Compound	Space group	Method	Theoretical energy band gap [eV]
Be4Te3O	P-43m	HSE06	0.59
Ti3CuZn2	P4mm	LDA	0.00